Nb4C5 (#6)
functional: DFT-r2SCAN
mean surface energy of the equilibrium shape: 1.42 J/m²
flatness of the equilibrium shape: 1.03
elongation of the equilibrium shape: 1.03
sphericity of the equilibrium shape: 0.83
formation energy of a 5 nm particle: -0.149 eV per atom

Zr2CdB3 (#164)
functional: DFT-r2SCAN
mean surface energy of the equilibrium shape: 1.65 J/m²
share of the equilibrium shape on its main form of face: 49 %
flatness of the equilibrium shape: 2.31
elongation of the equilibrium shape: 1
sphericity of the equilibrium shape: 0.83
formation energy of a 5 nm particle: -0.623 eV per atom

Li2Mg3Al2Te2Se5 (#164)
functional: r2SCAN+rVV10
mean surface energy of the equilibrium shape: 0.30 J/m²
share of the equilibrium shape on its main form of face: 66 %
flatness of the equilibrium shape: 3.41
elongation of the equilibrium shape: 1
sphericity of the equilibrium shape: 0.70
formation energy of a 5 nm particle: -1.066 eV per atom

Sc35GeN32 (#99)
functional: DFT-r2SCAN
mean surface energy of the equilibrium shape: 0.95 J/m²
share of the equilibrium shape on its main form of face: 52 %
flatness of the equilibrium shape: 2.17
elongation of the equilibrium shape: 1
sphericity of the equilibrium shape: 0.75
formation energy of a 5 nm particle: -1.941 eV per atom

CaHg2O2 (C2/c)
functional: DFT-r2SCAN
mean surface energy of the equilibrium shape: 0.50 J/m²
share of the equilibrium shape on its main form of face: 32 %
flatness of the equilibrium shape: 1.06
elongation of the equilibrium shape: 3.36
formation energy of a 5 nm particle: -1.415 eV per atom

HfMo6S14Br6Cl6 (#166)
functional: r2SCAN+D4
mean surface energy of the equilibrium shape: 0.20 J/m²
share of the equilibrium shape on its main form of face: 50 %
flatness of the equilibrium shape: 1.78
elongation of the equilibrium shape: 1
formation energy of a 5 nm particle: -0.919 eV per atom

WAs2 (#12)
functional: DFT-r2SCAN
mean surface energy of the equilibrium shape: 0.82 J/m²
share of the equilibrium shape on its main form of face: 41 %
flatness of the equilibrium shape: 1.6
elongation of the equilibrium shape: 1.07
sphericity of the equilibrium shape: 0.84
formation energy of a 5 nm particle: 0.059 eV per atom

SrBeGe (#194)
functional: DFT-r2SCAN
mean surface energy of the equilibrium shape: 0.93 J/m²
share of the equilibrium shape on its main form of face: 42 %
flatness of the equilibrium shape: 1
elongation of the equilibrium shape: 1.25
sphericity of the equilibrium shape: 0.94
formation energy of a 5 nm particle: -0.288 eV per atom

Ti4Al2Te (#129)
functional: DFT-r2SCAN
mean surface energy of the equilibrium shape: 1.08 J/m²
share of the equilibrium shape on its main form of face: 46 %
flatness of the equilibrium shape: 2.04
elongation of the equilibrium shape: 1
sphericity of the equilibrium shape: 0.83
formation energy of a 5 nm particle: -0.314 eV per atom

MgSnAs2 (Pna21)
functional: r2SCAN+rVV10
mean surface energy of the equilibrium shape: 0.75 J/m²
share of the equilibrium shape on its main form of face: 27 %
flatness of the equilibrium shape: 1.07

La27As22Te7 (#12)
functional: r2SCAN+rVV10
mean surface energy of the equilibrium shape: 0.53 J/m²
share of the equilibrium shape on its main form of face: 49 %
flatness of the equilibrium shape: 2.19
elongation of the equilibrium shape: 1.17
sphericity of the equilibrium shape: 0.74
formation energy of a 5 nm particle: -1.650 eV per atom

YSc5ZrC4Sb2HF (R3m)
functional: DFT-r2SCAN
mean surface energy of the equilibrium shape: 0.61 J/m²
share of the equilibrium shape on its main form of face: 66 %
flatness of the equilibrium shape: 3.6
elongation of the equilibrium shape: 1
sphericity of the equilibrium shape: 0.67
formation energy of a 5 nm particle: -1.025 eV per atom